Task: estimate the r2SCAN on PBEsol geometries result for non-crystalline Ti36Si54N10 (liquid-quenched) (remark: a learned potential made the glass).
Answer: density of states at the Fermi level 0.47 states/(eV atom)

Q: What does r2SCAN give for oxygen vacancy in amorphous mixed Ga–Zn oxide, metal ratio Ga:Zn = 1:2 (averaged over sites) (remark: a learned potential made the glass; not checked against measurements; the RPA puts such levels lower in energy)?
A: The transition level below conduction band (+2/0) is -0.03 eV and the transition level below conduction band (+2/0, after any downhill hop at each charge) is -0.12 eV.

Task: estimate the LDA result for a PtSSe (Se-Pt-S from the bottom) on GaS bilayer with the GaS layer on AbbA and the PtSSe layer on CaB sites (stacking listed bottom to top, anions in uppercase, layers strained to a common in-plane lattice constant) (remark: not checked against measurements).
Answer: energy relative to AbbA BcA stacking -9.25 meV per unit cell, interlayer spacing between the facing atomic planes 2.961 Å, electrostatic potential step (vacuum above minus below) -741.5 mV, interlayer shear mode of rigid layers 18.1 cm-1 and interlayer breathing mode of rigid layers 28.6 cm-1

Task: estimate the r2SCAN+rVV10 result for a zero-bias junction of FE Hf0.5Zr0.5O2(001) (Pca2_1) with Ti-terminated TiN(111) on both sides (8 cation planes thick, ordered alloy, rock-salt TiN strained to fit the film, abrupt single-domain model, polarization counted from cubic fluorite, with La in place of all the outermost cations and 1/2 O removed for each outermost cation at its top interface, polarized away from the top interface) (remark: not checked against measurements; the film became distorted at an interface).
Answer: out-of-plane electric field in the film (negative if it opposes the polarization) -8.1 MV/cm

Q: What does r2SCAN give for V at the Σ5 (310)[001] symmetric tilt grain boundary in bcc Mo (substituting for Mo 1.2 Å from the boundary plane, one solute atom per 0.78 nm²) (remark: this method missed its lab check)?
A: The segregation energy from a substitutional site in bulk Mo (negative if bound) is 0.06 eV.

Q: What does ωB97M-V/SMD//B3LYP-D4 give for Ga–N bond cleavage in GaCl2(H2O)-NH2 (a cluster model of GaN) by HF in aqueous solution (pathway with the entering group first bound to the metal, at 1 M etchant with 3 more explicit waters) (remark: this method missed its lab check; includes the metal's uptake of water; the metal may hold too few waters)?
A: The Gibbs energy of the intermediate relative to the separated reactants (with the bond whole and a new group other than water on the metal, 25 °C) is -1.6 kJ/mol and the Gibbs energy of the second transition state relative to the separated reactants (Ga-N breaks and H transfer, 25 °C) is 40.2 kJ/mol.

Task: estimate the r2SCAN+rVV10 result for the band of the antisymmetric Si-H stretch of SiH2 bonded to two O (one mode per cell) at the reacting site after the step O-SiH3* + H2O → O-SiH2(OH)* + H2 (earlier: SiH3(NiPr2) binds at O-H and loses NiPr2 as HNiPr2) on amorphous InGaZnO4 with a surface OH density of 6.9 nm⁻² (slab model with a cell area of 1.2 nm²) (remark: one small patch, and a learned potential made the glass; the product may have lower forms).
Answer: mean length of the stretching bonds 1.498 Å and Cartesian force constant between the bond's two atoms (along the bond) 14.5 eV/Å²

Task: estimate the CCSD(T)//ωB97X-D3(BJ) result for the gas-phase dissociative ionization e⁻ + SiCl2(OSiMe3) → SiCl2⁺ + OSiMe3 + 2 e⁻ (remark: not checked against measurements).
Answer: thermochemical threshold energy at 0 K 13.57 eV

Task: estimate the LAK with a full core hole on r2SCAN geometries result for an O atom (neighbours Ga at 1.88 Å (which has 5 O), In at 2.07 Å (5 O), In at 2.22 Å (6 O); 3.53 Å from the defect) at an O vacancy (charge +2; the missing O was bonded to 2 In and 1 Ga; nearest metals Ga at 2.6 Å, In at 2.6 Å, In at 2.8 Å, In at 3.2 Å and In at 3.4 Å) in amorphous ternary oxide containing indium and gallium in a mole ratio of 2 to 1 (smeared by 1 eV, energy axis anchored to the peak position measured for ZnO) (remark: not checked against measurements; a learned potential made the glass; includes a lasting rearrangement of the glass).
Answer: peak cross-section of the O K-edge absorption (1st of 4 peaks) 1.05 Mb, peak cross-section of the O K-edge absorption (2nd of 4 peaks) 0.60 Mb, peak cross-section of the O K-edge absorption (3rd of 4 peaks) 0.64 Mb and peak cross-section of the O K-edge absorption (4th of 4 peaks) 0.44 Mb

Q: What does RPBE//rev-vdW-DF2 give for adsorbed SiH3 on tetragonal MoSi2(112) (Si termination, 6.5 I/nm² preadsorbed) (periodic surface cell of 1.24 square nanometres) (remark: the same calculation in rev-vdW-DF2 missed its lab check on clean surfaces; the surface itself rearranges; the layer has a lower arrangement that the search missed)?
A: The formation energy (against SiH4(g) and H2(g)) is 0.92 eV and the change in adsorption energy from the clean surface (positive if weaker) is 1.44 eV.

Task: estimate the r2SCAN result for vacancy-mediated migration of In in RuSi in Pm-3m, No. 221 (Ru-site substitutional–vacancy pair, vacancy also on the Ru site) (remark: not checked against measurements; activation energies built on it missed their lab check).
Answer: migration barrier (in all three dimensions) 3.46 eV and top of the highest hop in which the guest moves (above the lowest guest-vacancy pair) 3.46 eV

Task: estimate the HSE06 result for F on Sb's site in free-standing monolayer antimonene (buckled honeycomb) (remark: the same atoms are lower as another defect; such sites, shapes and spins missed their lab check).
Answer: net spin moment (charge -1) 1 μB, distance from the F atom to its nearest neighbour, Sb (charge -1) 1.95 Å and Bader charge of the F atom (charge -1) -0.77 e